CoGaGe in F-43m / r²SCAN / wavelength (dip in reflectance) 580 nm / reflectance (dip in reflectance) 43 %
Tm2NiSn6 in Cmmm / r²SCAN / wavelength (dip in reflectance) 460 nm / reflectance (dip in reflectance) 54 %